Computed values

Calculations on the reaction Mo(C6H6)(C6H6·H)* + H2 → MoH(C6H6)(C6H6·H)* + H* (with that H on an atom that held the fragment, and then MoC12H14 leaves to the gas) on amorphous SiO2 with 4.1 OH per nm², carrying the product of O-H* + Mo(C6H6)2 → O-Mo(C6H6)(C6H6·H)* (in-plane cell area 1.45 nm²) with r²SCAN+rVV10 (remark: not checked against measurements; a lower path may exist; one patch of a glass that a learned potential made; the precursor's own reaction is doubtful; the slab has a lower form) yield an activation energy from the adsorbed state of 0.69 eV and a transition-state energy relative to the separated reactants of 0.59 eV.